Simulation summary

HfZrO4 (space group Pc), La on Zr's site next to a vacancy of O, on the O site with 1 Hf + 2 Zr neighbours at a mean 2.11 Å, net spin 1 μB at charge -2 and 0 μB at charge -3 by HISS (remark: one charge is never the lowest (negative U); such values missed their lab check) → energy released on relaxing charge state -2 from the equilibrium geometry of charge state -3 to its own 0.86 eV, electron–phonon coupling strength (Huang–Rhys factor) in charge state -2, from the geometry of charge state -3 26, effective harmonic phonon energy of the q = -2 potential energy curve in the -2/-3 configuration coordinate diagram 26 meV, energy released on relaxing charge state -3 from the equilibrium geometry of charge state -2 to its own 0.79 eV, electron–phonon coupling strength (Huang–Rhys factor) in charge state -3, from the geometry of charge state -2 23, effective harmonic phonon energy of the q = -3 potential energy curve in the -2/-3 configuration coordinate diagram 26 meV
amorphous SiO2 (4.1 F nm⁻²), ligand transfer F* + Al(C2H5)3 → C2H5* + AlF(C2H5)2, which hands C2H5 to a top Si atom (originally bonded to 3 O and 1 F), in-plane supercell area: 1.45 nm2 by transition-state theory on ωB97M-V//r²SCAN+rVV10 (remark: r2SCAN+rVV10 missed its lab check on barriers; a higher saddle may lie on the way; one patch of a glass that a learned potential made; the surface is metastable, as it has a lower form) → log10 of the rate constant (s⁻¹) from the adsorbed state at 150 °C 0.5, log10 of the rate constant (s⁻¹) from the adsorbed state at 250 °C 2.7, log10 of the rate constant (s⁻¹) from the adsorbed state at 350 °C 4.2
tetragonal strontium titanate, scandium-for-titanium substitution (Sc_Ti), charge state -1 by r2SCAN (remark: such values missed their lab check) → initial-state O 1s BE shift vs. the perfect crystal (avg. of 3 atoms, 2.0 Å from defect center) -0.22 eV, initial-state O 1s BE shift vs. the perfect crystal (avg. of 3 atoms, 2.1 Å from defect center) -0.19 eV
clean Si(001)-2×1, with its top layer of As, neutral Al atom on Si's site, 2.36 nm² cell by rev-vdW-DF2//r²SCAN+rVV10 (remark: r2SCAN+rVV10 missed its lab check; includes a rearrangement of the surface) → segregation energy from layer 9 to layer 3 (beneath a dimer row), negative if favorable 0.21 eV
trinickel silicide (space group Pm-3m), molybdenum-for-nickel substitution (Mo_Ni) by r2SCAN → partial charge on molybdenum from Bader analysis 0.57 e, local magnetic moment on Mo 0 μ_B, trace of the relaxation volume tensor 7.6 Å^3, shortest molybdenum-nickel distance 2.50 angstrom, shortest molybdenum-silicon distance 2.56 angstrom
amorphous ternary oxide containing gallium and zinc in a mole ratio of 5 to 1, O atom (bonded to 3 Ga; 2.81 Å from the defect) at interstitial H (charge -1; as H on metal; nearest metals Ga at 1.6 Å, Ga at 2.3 Å, Ga at 2.8 Å, Ga at 2.9 Å and Zn at 3.0 Å) by r2SCAN (remark: not checked against measurements; a learned potential made the glass; usually not the lowest form at this charge; without the cell's charged background, about 0.2 eV higher per unit of positive charge; with the core hole its sign may differ) → initial-state oxygen 1s core-electron binding energy minus its mean value in the film without defects 0.24 eV, initial-state oxygen 1s core-electron binding energy minus that of the same atom without the defect -0.04 eV
amorphous InGaZnO4 generated with a cooling rate of 3 K/ps, O atom (bonded to 2 Ga and 1 Zn; 3.33 Å from the defect) at interstitial H (charge +1; as a hydroxyl; nearest metals Ga at 2.4 Å, Zn at 2.5 Å, In at 2.6 Å, In at 3.1 Å and Zn at 3.1 Å) by r2SCAN (remark: not checked against measurements; a learned potential made the glass; without the cell's charged background, about 0.2 eV higher per unit of positive charge; with the core hole its sign may differ) → initial-state oxygen 1s core-electron binding energy minus its mean value in the film without defects 0.84 eV, initial-state oxygen 1s core-electron binding energy minus that of the same atom without the defect 0.06 eV
amorphous In-Ga-Zn oxide (In:Ga:Zn = 4:1:1), In atom (bonded to 5 O and 1 H; to 5 O without the defect; 1.95 Å from the defect) at an O vacancy with one H 2.6 Å away (charge -1; as H on metal; the missing O was bonded to 3 In and 1 Zn; the metals nearest to the vacant site are Ga at 1.7 Å, In at 1.7 Å, In at 2.5 Å, In at 2.9 Å and Zn at 3.2 Å) by r2SCAN (remark: not checked against measurements; a learned potential made the glass; metals trap two of the electrons, and in HSE06 such forms are almost never as stable as charge +1; without the cell's charged background, about 0.2 eV higher per unit of positive charge; with the core hole its sign may differ) → initial-state indium 1s core-electron binding energy minus its mean value in the film without defects 0.14 eV, initial-state indium 1s core-electron binding energy minus that of the same atom without the defect 0.22 eV
wurtzite gallium nitride (space group P6_3mc), manganese-scandium pair (Mn_Ga–Sc_Ga), charge -1, spin 5/2, about Cs symmetry, nucleus: Ga with 4 N at 1.90 to 1.96 Å, 3.19 Å from the atom with the most spin, mean of 2 alike by DD-PBE0 on HSE06 geometries (remark: the isotropic part lacks core polarization) → A_iso(⁶⁹Ga) 9.58 MHz, anisotropic part (A∥ − a_iso)/2 of the ⁶⁹Ga hyperfine interaction 0.57 MHz
reaction NiCp2* + H* → Ni(Cp)* + CpH* on Ni(111) by optB88-vdW//rev-vdW-DF2 (remark: this method puts whole depositions too far uphill) → ΔE of reaction with adsorbates at infinite separation -1.27 eV
Sc(acac)3 adsorbed on Al/Sc-terminated Al3Sc(111) precovered with 4.9 CH3 per nm², 2.03 nm² cell, acac: acetylacetonate by optB88-vdW//rev-vdW-DF2 (remark: the same calculation in rev-vdW-DF2 missed its lab check on clean surfaces) → energy of adsorption (negative = exothermic) -1.81 eV
hydroxylated anatase TiO2(001) surface (4.7 terminal OH/nm²), N atom (in C8H25N4Ti; bonded to H, 2 C and Ti; donating an H bond to O) of reacted Ti(NMe2)4 (turned into C8H25N4Ti (with H from the slab, on O)), areal coverage of 0.78 per square nanometer by PBEsol ΔSCF on r²SCAN+rVV10 geometries (remark: its lab check passed, but had no case like this; the real surface's full reconstruction is left out; other products may be lower) → N 1s binding energy (referenced to the vacuum level of the adsorbate-free surface, calibrated to one measured line) 405.63 eV
the aqueous cleavage of the Si-H bond of Si(OSiH3)(SiH3)2-H (a cluster model of silicon's native oxide) by F⁻ with NH4⁺, 3 further explicit waters, etchant at 1 mol/L, its parts already together, associative path by LC-ωPBE-D3(BJ)/SMD//B3LYP-D4 (remark: this method missed its lab check; no saddle was found, so a constrained structure stands in for it) → Gibbs free energy change at 25 °C from the separated reactants to transition state 1 (Si-F bond-forming step) 54.6 kJ/mol
V_O+H complex in a-SnZnO with Sn:Zn = 1:1, Zn–H–Sn bridge in charge state 0, Zn–H 1.67 Å, H–Sn 2.03 Å, min. H···O separation 2.61 Å by r2SCAN (remark: a learned potential made the glass) → Bader net charge on hydrogen -0.45 e
amorphous ternary oxide containing gallium and zinc in a mole ratio of 2 to 1, O atom (bonded to 3 Ga at 1.82 to 1.96 Å), quenched sample no. 3, free of defects by r²SCAN with semicore states (remark: such values missed their lab check; a learned potential made the glass) → ¹⁷O quadrupolar coupling constant C_Q 3.58 MHz
diamond cubic silicon, boron-gallium pair (B_Si–Ga_Si), spin magnetic moments of 0 and 1 μB in charge states 0 and -1, respectively by HISS (remark: the spin is unsure; this method missed its lab check) → transition level ε(0/-) measured from the VBM 0.46 eV, transition level ε(0/-) measured down from the CBM 0.96 eV